Computed values

DFT (PBEsol) run on SnSi₂CGe₂ (P3m1), neutral Ge-on-C antisite defect, periodic cell with 24 atoms finished: computed gap between the highest occupied and lowest unoccupied levels = 0.000 eV